DFT results

Li₂MnN₂ (space group #164) by r2SCANh => heat of formation -0.6 eV atom⁻¹
(1 0 0)-oriented Rb₃Ge₄ surface (space group #81) by DFT-r2SCAN (remark: perhaps lowered by a distortion) => surface energy γ 0.2 J m-2
Ba3ZnNb2O9 (space group P-3m1) by DD-RSH-CAM with spin-orbit coupling => computed E_gap 5.3 eV
(1 1 0)-oriented V₂Te₂O₉ surface (space group #43) by r2SCAN+rVV10 => surface energy γ 0.6 J m-2
MgTaOsIr (space group #216) by DFT-r2SCAN => heat of formation -0.5 eV atom⁻¹
CuSi (space group Immm), dilute Co solute by DFT-r2SCAN => ΔH_sol(Co) -0.72 eV, Co solution enthalpy at saturation 0.48 eV, Co solute misfit volume ΔV -4.2 Å^3
Ti3Se4 (space group P63/m), (21-30) surface by DFT-r2SCAN => surface energy γ 0.7 J m-2
Cs₂AgHg₂Br₈ (space group #12) by r2SCAN+rVV10 => net spin moment 0.0 μB/atom
(5 1 0)-oriented Ti₃Pt₇ surface (space group #12) by DFT-r2SCAN => electron work function 5.0 eV
Nb₅Te (space group #10), spin polarisation off by r2SCAN+rVV10 => volume 18 Å³ per atom
(0 0 1)-oriented Ti₄CO₅ surface (space group #12) by DFT-r2SCAN => electron work function 4.9 eV
Ba₃La₄O₉ (space group #146) by DD-RSH-CAM with spin-orbit coupling => computed DD-RSH-CAM minimum direct gap minus fundamental gap 0.00 eV
CuSn₁₂Si₁₆As₃ (space group #1) by DFT-r2SCAN => incompressibility 66 GPa
AgAuAl₂O₄ (space group #187) by DFT-HSE06 => computed E_gap 1.5 eV
ThTc₂Si₂ (space group #139) by DFT-r2SCAN => volume 18 Å³ per atom
Ba₄Ce₂O₇ (space group #64) by DFT-r2SCAN => crystallographic density D_x 5.69 g/cm³, E_compound − E_competing phases 60 meV/atom, atomisation energy per atom 5.83 eV atom⁻¹
Te₄O₉ (space group #148) by r2SCAN+rVV10 => incompressibility 53 GPa
ZrAgIn (space group F-43m) by DFT-r2SCAN => crystallographic density D_x 7.69 g/cm³, E_compound − E_competing phases 135 meV/atom, atomisation energy per atom 3.81 eV atom⁻¹
Ti2NbPd (space group P4/mmm) by DFT-r2SCAN => volume 16 Å³ per atom
CdC₄N₂H₄Cl₂ (space group #12) by r2SCAN+rVV10 => net spin moment 0.0 μB/atom
BaCa₁₇Ga₁₈Se₁₈S₂₇ (space group #156) by vdW-DF-cx => heat of formation -1.3 eV atom⁻¹
In₂Ti₂O₇ (space group #12) by r2SCAN (on a learned potential's structures, which DFT didn't relax again where its forces were small, with any size correction from that potential's own relaxations) => migration energy E_m of H_i along the easiest route 0.455 eV
(0 0 1)-oriented Cr₃MnAl₂ surface (space group #99) by RPBE => C adsorption energy (RPBE) 0.91 eV
Zr₆CoAl₂ (space group #189) by DFT-r2SCAN => rigidity modulus 58 GPa, Young modulus 148 GPa
InHf3N2 (space group P63/mmc) by DFT-r2SCAN => rigidity modulus 117 GPa, Young modulus 290 GPa
TlSbCl₄ (space group #14) by r2SCAN+rVV10 => heat of formation -1.1 eV atom⁻¹
Sc₃Sb (space group #63) by r2SCAN+rVV10 (remark: the magnetic order is undecided) => net spin moment 0.2 μB/atom
CuAsO4 (space group C2/c) by DFT-r2SCAN => rigidity modulus 23 GPa, Young modulus 56 GPa
(303̄1)-oriented SmMgIn surface (space group #189) by DFT-r2SCAN => electron work function 3.6 eV
PdTe4 (space group Pmna), (010) surface, slab: large by learned potential, on a structure that it relaxed and DFT didn't => O adsorption energy from a machine-learned potential (geometry optimized with that potential, not DFT) 1.895 eV
FePd₁₃ (space group #12) by DFT-r2SCAN => highest magnetic moment on any atom 3.54 μB, saturation magnetization 0.44 T, abs(P(E_F)) 63 %, lowest energy among non-FM spin configurations, referenced to FM 129 meV per magnetic atom
diiron silicide (Fe₂Si) (space group #164) by DFT-r2SCAN => highest magnetic moment on any atom 2.83 μB, saturation magnetization 0.00 T, abs(P(E_F)) 0.00 %, lowest energy among non-FM spin configurations, referenced to FM -27 meV per magnetic atom